Formula	System	Method	Remark	⟨B–X–B⟩ angle (B = octahedral cation, X = bridging anion) [°]	Largest cell-angle deviation Δθ_max from 90° [°]
perovskite CaTiO3 with 1 K for Ca and 1 Ta for Ti in 8 formula units	one quasi-random cell, stress-free, space group P1, pseudocubic axes a ≤ b ≤ c	PBEsol	not checked against measurements; the perovskite cell's tilts and polarity may come from its cation order	155.7	0.9